DFT results

wurtzite GaN with Li on 12.5% of the cation sites and Si on 25% of the cation sites, stress-free, one quasi-random Ga30Si12Li6N48 cell, single domain by r2SCAN+rVV10 → clamped-ion e33 -0.74 C/m², e33, ionic part 1.51 C/m², clamped-ion elastic modulus C33 488 GPa
wurtzite ZnO with S on 2.08% of the anion sites, stress-free, Zn48O47S cell, single domain by r2SCAN+rVV10 → clamped-ion e33 -0.68 C/m², e33, ionic part 1.99 C/m², clamped-ion elastic modulus C33 310 GPa
wz-ZnO with a cation-site Mg concentration of 8.33%, stress-free, one quasi-random Zn44Mg4O48 cell, single domain by r2SCAN+rVV10 → clamped-ion e33 -0.64 C/m², e33, ionic part 1.99 C/m², clamped-ion elastic modulus C33 309 GPa
polar orthorhombic (Pca21) Hf0.5Zr0.5O2 with Lu on 6.25% of the cation sites and compensating vacancies on 1.56% of the O sites, (001) film at -2% biaxial strain, one quasi-random Hf15Zr15Lu2O63 cell, single domain, axis 1 the long one and 3 along the polarization as counted from fluorite by r2SCAN+rVV10 → clamped-ion e33 0.64 C/m², e33, ionic part -1.44 C/m², clamped-ion elastic modulus C33 452 GPa
wurtzite GaN with Lu on 33.3% of the cation sites, (0001) film at 0% biaxial strain, one quasi-random Ga32Lu16N48 cell, single domain by r2SCAN+rVV10 → clamped-ion e33 -0.79 C/m², e33, ionic part 2.55 C/m², clamped-ion elastic modulus C33 353 GPa
wurtzite ZnO with Li on 4.17% of the cation sites and B on 4.17% of the cation sites, stress-free, one quasi-random Zn44Li2B2O48 cell, single domain by r2SCAN+rVV10 → clamped-ion e33 -0.66 C/m², e33, ionic part 1.94 C/m², clamped-ion elastic modulus C33 323 GPa
polar orthorhombic Hf0.25Zr0.75O2 (space group 29) with cation-site Gd at 12.5% and compensating O vacancies on 3.12% of the O sublattice, stress-free, one quasi-random Zr21Hf7Gd4O62 cell, single domain, axis 1 the long one and 3 along the polarization as counted from fluorite by r2SCAN+rVV10 (remark: the polar phase is strongly distorted; a more distorted form of the stress-free polar phase is lower; linear only in small strains; functionals disagree widely) → clamped-ion e33 0.41 C/m², e33, ionic part -1.55 C/m²
polar orthorhombic (space group No. 29) ZrO2 co-substituted with La (3.12% of cation sites) and Al (3.12% of cation sites) plus compensating O-site vacancies (1.56% of O sites), stress-free, one quasi-random Zr30LaAlO63 cell, single domain, axis 1 the long one and 3 along the polarization as counted from fluorite by r2SCAN+rVV10 → clamped-ion e33 0.56 C/m², e33, ionic part -2.37 C/m², clamped-ion elastic modulus C33 404 GPa
Ca and Hf co-doped wurtzite GaN (25% and 25% of cation sites, respectively), stress-free, one quasi-random Ga24Ca12Hf12N48 cell, single domain by r2SCAN+rVV10 → clamped-ion e33 -0.70 C/m², e33, ionic part 2.69 C/m², clamped-ion elastic modulus C33 318 GPa
wurtzite GaN with Y on 33.3% of the cation sites, (0001) film at -2% biaxial strain, one quasi-random Ga32Y16N48 cell, single domain by r2SCAN+rVV10 → clamped-ion e33 -0.91 C/m², e33, ionic part 2.24 C/m², clamped-ion elastic modulus C33 354 GPa
Be and Ge co-doped wurtzite GaN (8.33% and 8.33% of cation sites, respectively), stress-free, one quasi-random Ga40Be4Ge4N48 cell, single domain by r2SCAN+rVV10 → clamped-ion e33 -0.84 C/m², e33, ionic part 1.51 C/m², clamped-ion elastic modulus C33 472 GPa
Mg and Ta co-doped wurtzite AlN (16.7% and 8.33% of cation sites, respectively), (0001) film at +2% biaxial strain, one quasi-random Al36Mg8Ta4N48 cell, single domain by r2SCAN+rVV10 → clamped-ion e33 -0.34 C/m², e33, ionic part 2.72 C/m², clamped-ion elastic modulus C33 392 GPa